* CH* → C* + H* on O-precovered Ir(111) (9.7 O atoms/nm²), 1.03 nm² cell: harmonic transition-state theory on optB88-vdW//rev-vdW-DF2 (remark: the same calculation in rev-vdW-DF2 missed its lab check on clean surfaces' barriers; the layer rearranges into a higher form than its reference, and a lower one may exist; the barrier may be too high, as the path starts above the reactants' lowest state; the search may have missed a lower arrangement of the layer) log10 of the forward rate constant in s⁻¹ (200 °C) -3.7, log10 of the forward rate constant in s⁻¹ (300 °C) -0.7, log10 of the forward rate constant in s⁻¹ (400 °C) 1.4, log10 of the backward rate constant in s⁻¹ (300 °C, per site at unit coverages) 12.4
* reaction Mo(CH2CHCH2)Cp(CO)2* → Mo(CH2CHCH2)(CO)2* + (Cp)* on Mo(321) precovered with 6.6 CO per nm², 1.67 nm² cell: harmonic transition-state theory on r2SCAN+rVV10//rev-vdW-DF2 (remark: the same calculation in rev-vdW-DF2 missed its lab check on clean surfaces' barriers; an adsorbate's ring lies on the surface, and has nearly left its metal; the barrier may be far too high, as the path may not begin at the reactant's lowest pose; the path may rise further; only an estimate, as no saddle converged; may be too fast, as any rise to the separated fragments isn't counted) log10 of the forward rate constant in s⁻¹ (200 °C) -16.7, log10 of the forward rate constant in s⁻¹ (300 °C) -11.2, log10 of the forward rate constant in s⁻¹ (400 °C) -7.4
* surface reaction in which Ru(dmbd)(CO)₃* on Ru(10-15) sheds its 2,3-dimethylbutadiene ligand onto the surface, giving Ru(CO)₃* + dmbd*, dmbd: 2,3-dimethylbutadiene: harmonic transition-state theory on r2SCAN+rVV10//rev-vdW-DF2 (remark: the same calculation in rev-vdW-DF2 missed its lab check on barriers; it probably has a faster way to split; DFT didn't follow the whole path) log10 of the forward rate constant in s⁻¹ (200 °C) 8.0, log10 of the forward rate constant in s⁻¹ (300 °C) 9.0, log10 of the forward rate constant in s⁻¹ (400 °C) 9.7, log10 of the backward rate constant in s⁻¹ (300 °C, per site at unit coverages) -0.9
* reaction Rh(EtCp)* → Rh(cyclo[C(CHCH3)CHCHCHCH])* + H* on Rh(100): harmonic transition-state theory on RPBE//rev-vdW-DF2 log10 of the forward rate constant in s⁻¹ (200 °C) 3.3, log10 of the forward rate constant in s⁻¹ (300 °C) 5.0, log10 of the forward rate constant in s⁻¹ (400 °C) 6.2